Computed values

[scalar-relativistic r2SCAN] isolated neutral Rh–Re atom pair, lowest of the calculated electronic states: excitation energy from the lowest to the next electron configuration found at 0.4 Å = 0.90 eV, excitation energy from the lowest to the next electron configuration found at 0.45 Å = 0.25 eV, excitation energy from the lowest to the next electron configuration found at 0.5 Å = 0.61 eV, excitation energy from the lowest to the next electron configuration found at 0.6 Å = 0.68 eV, excitation energy from the lowest to the next electron configuration found at 0.8 Å = 0.10 eV, excitation energy from the lowest to the next electron configuration found at 0.9 Å = 0.37 eV
[HSE06 on r2SCAN+rVV10 geometries] beryllium-doped ZrO2 in the polar Pca2_1 phase, Be on 6.25% of cation sites with compensating V_O on 3.12% of O sites, σ = 0, Zr30Be2O62 SQS (one configuration), homogeneous P reversal through Pbcm, O anions traversing the metal planes (remark: not checked against measurements): polarization switching barrier = 160.5 meV per formula unit